Formula; Symmetry; System; Method; Remark; Result
Cs2Na2PbSi11As10P2; Pm; (001) surface; r2SCAN; may be polar; γ_surf 0.31 J/m^2
MnCo; P4/nmm; -; r2SCAN; on (001); "U_PZC from r2SCAN -1.26 V; double-layer capacitance (r2SCAN) 23.0 μF/cm²"
FeSi22O44(PO4); P1; -; HSE06; -; theoretical band gap 5.18 eV
ordered Hg0.25Zn0.75P2; Pc; -; HSE06; -; theoretical band gap 1.35 eV
stibiotantalite (TaSbO4); -; -; r2SCAN; -; "elastic shear modulus 57 GPa; elastic modulus (E) 138 GPa"
CdIn2GeN4; Pmn21; -; r2SCAN; -; high-frequency dielectric constant ε∞ (r2SCAN) 7.19
(1 1 1) NiSe6I2 surface; P-1; -; the study of adsorption in HSE06 (starting from r²SCAN+rVV10's structures); -; energy of adsorption of CO from the Heyd–Scuseria–Ernzerhof (HSE06) functional -0.01 eV
Rb2PtI6; Fm-3m; (111) surface, against: TiO2; band alignment (HSE06, as a correction to r²SCAN+rVV10); about 0.6 eV more on a face of like energy; "energy barrier for hole transfer from rutile-phase TiO2 calculated with HSE06 -2.39 eV; HSE06 minimum band offset relative to rutile TiO2 -2.39 eV"